ordered Bi2Te0.5S2.5 (space group Cmc2_1); r2SCAN+rVV10; total magnetic moment per atom: 0.00 Bohr magnetons per atom